According to LDA+U, the Pb₂Ti₃O₈ (110) surface [C2/m, monoclinic] (10.6 Å film) has a calculated E_g (direct) of 2.947 eV.
At the r2SCAN meta-GGA level, CsLi₃Ta₄S₁₂ [Im3̄, cubic] shows a formation energy per atom of -1.1 eV atom⁻¹.
At the vdW-DF level, the (110) surface of VRh [P4/mmm] (21.0 Å film) shows a calculated E_gap of 0.0 eV.
At the DFT (PBEsol) level, Ti₂ZnSn [I4/mmm, tetragonal] shows a single-crystal elastic constant C13 of 93.23 GPa, a single-crystal elastic constant C33 of 182.8 GPa, a single-crystal elastic constant C44 of 103.0 GPa, a ν (Hill average) of 0.269, a polycrystalline longitudinal sound velocity of 5.464 km/s and an isotropic aggregate V_S of 3.071 km/s.